At the r²SCAN+U+rVV10 level, Hg2In3TiCl6 (space group C2/m) shows a theoretical band gap including spin-orbit coupling of 0.06 eV.
At the r2SCAN meta-GGA level, Pt5AgP2 (space group Immm) shows a theoretical band gap including spin-orbit coupling of 0.00 eV.
At the HSE06 hybrid DFT level, GaGeSb (space group P-3m1) shows a theoretical band gap including spin-orbit coupling of 0.00 eV.
According to r2SCAN meta-GGA, Dy3Tl5 (space group Cmcm) (remark: 4f levels left out) has a theoretical band gap including spin-orbit coupling of 0.00 eV.